Calculated properties

| Formula | Symmetry | System | observed | Functional | Result |
|---|---|---|---|---|---|
| V$_2$OH$_2$F$_2$ | C2/c | - | - | r2SCAN0 | largest spin moment on one atom 1.968 μB |
| barium yttrium iron oxide Ba$_2$YFe$_3$O$_8$ | P4/mmm | under biaxial strain of -2.25% in the (100) plane | unstrained Ba2YFe3O8 (P4/mmm): ordered moment 3.8 μB (for Fe, 10 K, neutron diffraction) | HSE06 hybrid DFT | largest spin moment on one atom 4.238 μB |
| Ba$_2$CoZnO$_2$S$_2$ | P3m1 | under biaxial strain of +1.2% in the (0001) plane | - | GGA-PBEsol | largest spin moment on one atom 2.318 μB; energy relative to the unstrained cell 1.863 meV/atom; mean in-plane stress, positive in tension 1.294 GPa |
| barium iridium scandium oxide Ba$_2$IrScO$_6$ | I4/mmm | - | - | HSE06 hybrid DFT | largest spin moment on one atom 1.215 μB |